| Formula | Space group | Method | Result |
|---|---|---|---|
| V5GaSi2 | I4/mcm | r2SCAN | ⟨V_Bader⟩(V) 11.4 Å³; ⟨V_Bader⟩(Ga) 17.2 Å³; ⟨V_Bader⟩(Si) 16.1 Å³ |
| BLa2Pd6 | #166 | r2SCAN | ε′(633 nm) 5.5; dielectric loss factor ε″ at 633 nm wavelength 19 |
| Cs2Zn3GeP4 | C222 | r2SCAN+rVV10 | ⟨V_Bader⟩(Cs) 34.2 Å³; ⟨V_Bader⟩(Zn) 13.7 Å³; ⟨V_Bader⟩(Ge) 15.3 Å³; ⟨V_Bader⟩(P) 28.2 Å³ |
| Pt2SbSnSr | #11 | r2SCAN | Bader partial charge averaged over Sr sites 1.46 e; Bader partial charge averaged over Pt sites -1.16 e; Bader partial charge averaged over Sn sites 0.59 e; Bader partial charge averaged over Sb sites 0.27 e |
| TiV2Rh | F-43m | r2SCAN | enthalpy of formation -0.38 eV per atom |
| Cu3Ni2Sc4 | #164 | r2SCAN | R(450 nm) 43 %; R(550 nm) 50 %; R(633 nm) 53 %; R(650 nm) 54 % |
| Sr3GeN | Pm-3m | r2SCAN with spin–orbit coupling | spin part of the magnetisation 0.06 T |
| PdPtScY | #38 | r2SCAN | density of states at the Fermi energy including spin-orbit interaction 0.61 per eV per atom |
| AsMgPd | #216 | r2SCAN | enthalpy of formation -0.59 eV per atom |
| C12H16O2 | #14 | r2SCAN+rVV10 | energy separation between the two highest valence bands 0.00 eV |
| FeIrMn2 | #119 | r2SCAN | imaginary part of the dielectric constant due to interband transitions at 3 eV 22; imaginary part of the dielectric constant due to interband transitions at 5 eV 8.3 |
| MgRh4Sc | #216 | r2SCAN | R(450 nm) 66 %; R(550 nm) 71 %; R(633 nm) 72 %; R(650 nm) 71 % |